Computed values

crystal  symmetry  case  theory  remark  ⁶⁹Ga isotropic hyperfine coupling [MHz]  ⁶⁹Ga anisotropic hyperfine parameter b (A∥ = a + 2b) [MHz]
Ga1 N1  -  complex formed by Ga-site Li and a F interstitial, charge -2, spin 1/2, about Cs symmetry, nucleus: Ga with 4 N at 1.93 to 1.98 Å, 1.93 Å from the atom with the most spin, mean of 2 alike  DD-PBE0 on HSE06 geometries  the isotropic part lacks core polarization  -74.0  -1.55
zinc-blende GaAs  F-43m  Ga on As's site next to a vacancy of As, charge +2, spin 1/2, about Cs symmetry, nucleus: Ga with 1 Ga at 2.35 Å and 2 As at 2.43 to 2.44 Å, 2.35 Å from the atom with the most spin  HSE06  probably depends on the cell's size; the isotropic part lacks core polarization  -75.3  -1.32
β-Ga2O3  C2/m  Li on Ga's site next to Si on Ga's site, charge 0, spin 1/2, on the Ga site with 4 O at a mean 1.84 Å and the Ga site with 4 O at a mean 1.84 Å, about C1 symmetry, nucleus: Ga with 4 O at 1.83 to 1.87 Å, 3.34 Å from the atom with the most spin  PBEsol on HSE06 geometries  the isotropic part lacks core polarization  -20.6  0.65